Within LAK on r2SCAN geometries, an O atom (bonded to 1 In, 1 Ga and 1 Zn; 3.78 Å from the defect) at interstitial H (charge -1; as a hydroxyl; nearest metals In at 2.7 Å, In at 2.8 Å, Ga at 3.2 Å, In at 3.5 Å and Zn at 3.5 Å) in amorphous InGaZnO4 cooled from the melt at 270 K/ps (remark: such values missed their lab check; a learned potential made the glass; it may ionize in a larger cell; metals trap two of the electrons, and in HSE06 such forms are almost never as stable as charge +1) is found to have a NQCC C_Q for ¹⁷O of 4.13 MHz.